{"compound": "Sr2Ge2Si", "space_group": "C2/m", "method": "DFT (r2SCAN)", "net spin moment [Bohr magnetons per atom]": 0.00}
{"compound": "YZrFe2Ir2", "space_group": "Imm2", "method": "DFT (r2SCAN)", "net spin moment [Bohr magnetons per atom]": 0.83}
{"compound": "Be1 S2 Zn1", "space_group": "R3m", "method": "DFT (r2SCAN)", "formation energy [eV per atom]": -1.05}
{"compound": "MnAs2", "space_group": "Pnnm", "method": "DFT (r2SCAN)", "formation energy [eV per atom]": -0.28}
{"compound": "Bi2MnO6", "space_group": "P312", "method": "DFT (r2SCAN)", "largest site-resolved magnetic moment [Bohr magnetons]": 2.48, "magnetization [T]": 0.00, "energy of the lowest non-ferromagnetic order relative to the ferromagnetic state [meV per magnetic atom]": -16}
{"compound": "Cu4 F11 H12 N3", "space_group": "C2", "method": "r2SCAN+U", "formation energy [eV per atom]": -1.30}
{"compound": "Ag2 F6 Rh1", "space_group": "P4₂/mnm", "method": "hybrid DFT (HSE06)", "calculated lowest direct bandgap [eV]": 0.98}
{"compound": "MgB4O7", "space_group": "Pmn21", "method": "r2SCAN+rVV10", "bulk elastic modulus [GPa]": 112}
{"compound": "BaSe (barium monoselenide)", "space_group": "Cmcm", "method": "r2SCAN+rVV10", "net spin moment [Bohr magnetons per atom]": 0.00}
{"compound": "Co1 K2 O3", "space_group": "Cmcm", "method": "r2SCAN+U", "rigidity modulus [GPa]": 18, "Young modulus [GPa]": 48}
{"compound": "FeCo3Ni2", "space_group": "P-62m", "system": "(11-21) surface", "method": "DFT (r2SCAN)", "E_surf [J/m²]": 2.42}
{"compound": "O5 Sn3 Te1", "space_group": "P-62m", "method": "r2SCAN+rVV10", "formation energy [eV per atom]": -1.35}
{"compound": "MnSnVO6", "space_group": "Pca21", "method": "r2SCAN+U+rVV10", "formation energy [eV per atom]": -2.07}
{"compound": "Ag2 K8 Mo1 S8", "space_group": "C2", "method": "DFT (r2SCAN)", "bulk elastic modulus [GPa]": 16}
{"compound": "Ge1 Ni1 O5 Pt1", "space_group": "P-1", "method": "r2SCAN+U", "largest site-resolved magnetic moment [Bohr magnetons]": 1.69, "magnetization [T]": 0.00, "energy of the lowest non-ferromagnetic order relative to the ferromagnetic state [meV per magnetic atom]": -22}
{"compound": "PdHfF6", "space_group": "R-3", "method": "DFT (r2SCAN)", "largest site-resolved magnetic moment [Bohr magnetons]": 1.47, "magnetization [T]": 0.00, "energy of the lowest non-ferromagnetic order relative to the ferromagnetic state [meV per magnetic atom]": -6}
{"compound": "Cs1 Fe1 Mo1 O5", "space_group": "Pnma", "method": "r2SCANh", "net spin moment [Bohr magnetons per atom]": 0.00}
{"compound": "NbF", "space_group": "P21/c", "method": "DFT (r2SCAN)", "density [g/cm³]": 4.98, "energy relative to competing phases [meV atom⁻¹]": 95, "cohesive energy (E_coh) [eV per atom]": 5.68, "density of states at the Fermi level [per eV per atom]": 0.11}
{"compound": "Al8 Os7 Sc6 Si8", "space_group": "Fm-3m", "system": "(1 0 0) facet", "method": "DFT (r2SCAN)", "E_surf [J/m²]": 1.80}
{"compound": "Zr9CoPd9Pb8Bi", "space_group": "P31m", "system": "(10-12) surface", "method": "DFT (r2SCAN)", "E_surf [J/m²]": 1.45}
{"compound": "C3 Ca1 Pd5", "space_group": "P-1", "method": "DFT (r2SCAN)", "remark": "the magnetic order is undecided", "net spin moment [Bohr magnetons per atom]": 0.03}
{"compound": "K3 Pd4 Tl4", "space_group": "I-43m", "method": "DFT (r2SCAN)", "net spin moment [Bohr magnetons per atom]": 0.00}
{"compound": "In3B4", "space_group": "C2/m", "method": "DFT (r2SCAN)", "average volume per atom [Å³/atom]": 15.8}
{"compound": "Bi2 Cd2 In4 Mn3 Te8", "space_group": "Pmm2", "method": "r2SCAN+rVV10", "net spin moment [Bohr magnetons per atom]": 0.26}